Computed values

According to HISS, interstitial oxygen near the interface between amorphous Al₂O₃ and the underlying amorphous In₃GaZn₂O₈ (interface 2, 3.4 Å into a-In₃GaZn₂O₈, bonds to 1 In + 1 O + 1 Zn (q = 0) and to 1 In + 2 Zn (q = -2)) (remark: one site in one model; shallow levels aren't counted; the defect moves or rebonds away from this site; its depth differs with its charge) has a stable charge with the Fermi level at the VBM of amorphous In3GaZn2O8 of 0.00 e and a stable charge with the Fermi level at the CBM of amorphous In3GaZn2O8 of -2 e.
According to r2SCAN, an Ir-on-N substitution in niobium mononitride [P6̄m2] (chemical potentials bounded by the elemental phases or spontaneous vacancy formation, competing compounds not considered) (remark: not checked against measurements) has a solution energy (Nb-rich, Ir from bulk Ir) of 6.92 eV and a solution energy (N-rich, Ir from bulk Ir) of 9.58 eV.
According to HSE06 on r2SCAN geometries, an In atom (bonded to 5 O; to 6 O without the defect; 2.55 Å from the defect) at an O vacancy holding one H (charge +1; as H on metal; the missing O was bonded to 2 In and 1 Ga; nearest metals Ga at 1.9 Å, In at 1.9 Å, In at 2.5 Å, Ga at 2.9 Å and Zn at 3.0 Å) in amorphous indium gallium zinc oxide with an atomic ratio of In:Ga:Zn = 2:3:1 (remark: such values missed their lab check, which had only other elements; a learned potential made the glass) has a quadrupole coupling C_Q of ¹¹⁵In of 248 MHz.
At the PBEsol level, Ca-substituted wurtzite Zn₀.₆₇Mg₀.₃₃O (16.7% cation-site substitution) (0 GPa, Zn₂₄Mg₁₆Ca₈O₄₈ quasirandom supercell, single configuration, one polar domain) (remark: not checked against measurements) shows a piezoelectric constant e33 of 1.73 C/m², a piezoelectric constant e31 of -0.61 C/m², a piezoelectric constant e15 of -0.41 C/m² and a piezoelectric constant e31,f of a clamped film of -1.88 C/m².
According to r2SCAN, an In atom (bonded to 6 O; 2.68 Å from the defect) at an O vacancy holding two H (charge +2; as one H on metal and a hydroxyl; the missing O was bonded to 2 In and 2 Zn; nearest metals Zn at 1.8 Å, In at 2.4 Å, In at 2.4 Å, Zn at 2.8 Å and Zn at 3.6 Å) in amorphous indium-zinc oxide (1:5 In:Zn) (remark: such values missed their lab check, which had only other elements; a learned potential made the glass; the sign means little, as η is near 1) has a quadrupole coupling C_Q of ¹¹⁵In of 185 MHz and a field-gradient asymmetry η of 1.
At the rev-vdW-DF2 level, intralayer Te interstitial in free-standing monolayer 2H-MoTe₂ (remark: the same atoms are lower as another defect; such values missed their lab check) shows a transition level above valence band (+1/0) of 0.38 eV and a transition level below conduction band (0/-1) of -0.01 eV.
At the HSE06 level, the Ta interstitial in hexagonal gallium(III) nitride (overall spin moment 0 μB when the defect charge is +5, 1 μB when it is +4) (remark: the same atoms are lower as another defect; an unsure charge correction) shows a mass-weighted displacement ΔQ between the charge states (+5/+4) of 2.71 amu^½ Å and a largest displacement of an atom between the charge states (+5/+4) of 0.15 Å.
At the PBEsol on HSE06 geometries level, a Tc-on-Si substitution in quartz (silicon dioxide) [P3₂21] (charge -1, spin 2, about C2 symmetry, nucleus: Si with 4 O at 1.57 to 1.63 Å, 3.29 Å from the atom with the most spin, mean of 2 alike) (remark: the isotropic part lacks core polarization) shows an isotropic ²⁹Si hyperfine coupling a of -11.0 MHz and an axial ²⁹Si hyperfine coupling b (A∥ = a + 2b) of -0.76 MHz.
At the DD-r2SCAN level, a pair made of a Nb-on-Zr substitution and an Y-on-Zr substitution in monoclinic zirconium dioxide [P2₁/c] (most stable configuration of each charge state) (remark: not checked against measurements) shows a relaxation volume (charge 0) of 2.1 Å³, a slope of the formation energy with tensile biaxial strain in the (001) plane (charge 0) of -27 meV/% and a slope of the formation energy with tensile strain under uniaxial stress along [100] (charge 0) of -10 meV/%.
According to r2SCAN, a Ga atom (neighbours O at 1.84, 1.85, 1.86, 1.99 and 2.16 Å; nearest metal Zn at 2.98 Å; 4.64 Å from the defect) at an O vacancy (charge +1; the missing O was bonded to 3 Ga; nearest metals Ga at 1.6 Å, Ga at 2.1 Å, Ga at 2.2 Å, Ga at 3.1 Å and Zn at 3.3 Å) in amorphous gallium-zinc oxide (2:1 Ga:Zn) (remark: not checked against measurements; a learned potential made the glass; this method's Ga and In couplings were 30 to 70% too small in two measured radicals; the isotropic part lacks core polarization; this form is never the stable one in HSE06) has an isotropic ⁶⁹Ga hyperfine coupling of 33.5 MHz, a principal ⁶⁹Ga hyperfine value (smallest in size) of 31.1 MHz, a principal ⁶⁹Ga hyperfine value (middle in size) of 31.6 MHz and a principal ⁶⁹Ga hyperfine value (largest in size) of 37.7 MHz.
At the r2SCAN+rVV10//rev-vdW-DF2 level, the reaction SiH2I2* → SiH2I* + I* on Si-terminated C54-TiSi2(111) precovered with 3.7 N(CH3)2 per nm² (1.36 nm² cell) (remark: the same calculation in rev-vdW-DF2 missed its lab check on clean surfaces' barriers; the layer rearranges into a higher form than its reference, and a lower one may exist) shows a reverse activation barrier from the separately adsorbed products of 1.18 eV.
According to RPBE on r2SCAN geometries, dissolved Sb in Ni2Si [Pnma] (rich limits set by the pure elements or spontaneous vacancies, ignoring other compounds) (remark: not checked against measurements; this route is in doubt) has an equilibrium activation energy of diffusion as an interstitial, from its most stable site (Ni-rich) of 6.38 eV and an equilibrium activation energy of diffusion as an interstitial, from its most stable site (Si-rich) of 4.84 eV.
At the r2SCAN level, Ni substituting for Al at the (211) twin boundary in θ-CuAl2 (1.36 solute atoms per nm²) (remark: not checked against measurements; may include another fault beside the boundary) shows a segregation energy from the same sort of site in bulk CuAl2 (negative if bound) (most stable site) of -0.76 eV.
At the r2SCAN level, Br-substituted SnO₂ (P42/mnm, 1.04% of the O sublattice, dopant concentration 5.7×10²⁰ cm⁻³) (periodic array of neutral dopants, at the undoped r2SCAN lattice, site symmetry mm2) (remark: not checked against measurements; another form is close in energy, and other methods may prefer it) shows a mean nearest-neighbor distance of Br of 2.448 Å, a shortest nearest-neighbor distance of Br of 2.403 Å, a longest nearest-neighbor distance of Br of 2.471 Å, a displacement of Br from the lattice site of 0.10 Å, a mean nearest-neighbor distance of the replaced atom in the undoped host of 2.064 Å and a mean linear lattice strain if the cell were freed of 0.446 %.
At the PBEsol ΔSCF on r2SCAN geometries level, an O atom (bonded to 4 Al at 1.84 to 2.18 Å; 2.9 Å from the defect's centre; 5.0 Å into the amorphous Al2O3 from the electrode's outer plane) at an O vacancy (2.1 Å into the amorphous Al2O3 from the electrode's outer plane) in a stack of amorphous Al2O3 between TiN(001) electrodes with 5.2 more O per nm² (remark: atoms' shifts narrowly missed their lab check; one small model of the interface; the stack has a lower, rebuilt form; the oxide's binding energies are probably too high) shows a core-level O 1s binding energy (from the Fermi level, calibrated to one measured line) of 532.52 eV.
At the PBEsol level, a single Co adatom on Cu(100) covered by one pseudomorphic Zn layer (remark: the same calculation in r2SCAN+rVV10 missed its lab check on metal adatoms; the adatom is metastable, as it's lower once it enters or rearranges the surface; the adatom is partly embedded, or the surface buckles under it; the added element's arrangement is assumed) shows an adsorption energy from the free atom (negative if bound) of -3.997 eV.
At the r2SCAN + T-matrix and Boltzmann transport level, a Co-on-C substitution in zinc-blende silicon carbide (1×10²⁰ defects per cm³, +2 charge state, spin 1/2, Co relaxed to an interstitial-like position next to its vacated site, excluding scattering by free carriers) (remark: this method missed its lab check on dopants that give free carriers; the defect's scattering is probably a little low; leaves out scattering by the defect's spin or reorientation; may not be converged in the phonon mesh; rough, as a distortion around the defect is nearly unstable) shows a reduction of the lattice thermal conductivity at 300 K of 73 % and an added thermal resistivity at 300 K of 5.4 m K/kW.
At the rev-vdW-DF2 level, the reaction Al(CH3)2F* → Al(CH3)2* + F* on Al/Ru-terminated RuAl(110) (remark: this method puts whole depositions too far uphill) shows a reaction energy (each species adsorbed separately) of 0.56 eV.
According to r2SCAN+rVV10, polar orthorhombic (Pca21) HfO2 with Y on 6.25% of the cation sites and V on 6.25% of the cation sites (stress-free, one quasi-random Hf28Y2V2O64 cell, single domain, axis 1 the long one and 3 along the polarization as counted from fluorite) (remark: not checked against measurements; functionals disagree widely) has a piezoelectric constant d33 of 0.9 pm/V and a piezoelectric constant d33,f of a clamped film (along c) of -3.36 pm/V.
According to rev-vdW-DF2, the reaction Rh(MeCp)(chd)* + O* → Rh(cyclo[CH2CHCHCHCHCH])(MeCp)* + OH* on Rh(211) precovered with 7.9 O per nm² (1.78 nm² cell, chd: 1,3-cyclohexadiene) (remark: this method missed its lab check on clean surfaces' barriers; the layer rearranges into a higher form than its reference, and a lower one may exist; an adsorbate's ring lies on the surface, and has nearly left its metal) has an activation barrier from the separately adsorbed reactants of 0.92 eV.
According to r2SCAN with half a core hole, an O atom (neighbours Zn at 2.02 Å (which has 4 O), Zn at 2.06 Å (4 O), Zn at 2.08 Å (4 O), In at 2.13 Å (5 O); 2.32 Å from the defect) at an O vacancy (charge +2; the missing O was bonded to 3 In and 2 Zn; nearest metals Zn at 2.2 Å, In at 2.4 Å, In at 2.4 Å, Zn at 2.4 Å and In at 2.6 Å) in amorphous indium-zinc oxide (1:2 In:Zn) (remark: such values missed their lab check; a learned potential made the glass) has a shift of the onset of the O K-edge absorption (relative to the same atom without the defect) of 0.35 eV and a shift of the centroid of the O K-edge absorption (relative to the same atom without the defect) of -0.24 eV.
According to r2SCAN, an In atom (bonded to 5 O at 2.07 to 2.40 Å) in amorphous indium-zinc oxide (1:1 In:Zn) (sample 6, generated by quenching, no defect introduced) (remark: such values missed their lab check, which had only other elements; a learned potential made the glass) has a quadrupole coupling C_Q of ¹¹⁵In of 325 MHz and a field-gradient asymmetry η of 0.38.
According to RPBE, diffusion of the pair of substitutional As and a vacancy on Si sites along the (114)[1-10] symmetric tilt grain boundary in C11b WSi2 (remark: not checked against measurements) has a migration barrier (along [1-10]) of 1.86 eV, a migration barrier (along [22-1]) of 2.85 eV, a migration barrier in the easiest direction minus the bulk's of 0.94 eV and a migration barrier in the easiest direction minus the bulk's, plus the segregation energy of -1.06 eV.
According to r2SCAN+rVV10, an Ir-on-Al substitution in zinc-blende aluminum antimonide (remark: the spin is unsure) has a unpaired electrons (charge +2) of 0.0, a unpaired electrons (charge +1) of 1, a unpaired electrons (charge 0) of 0.0, a unpaired electrons (charge -1) of 1, a local moment on the Ir atom (charge +1, in its PAW sphere) of 0.39 μB and a local moment on the Ir atom (charge -1, in its PAW sphere) of 0.43 μB.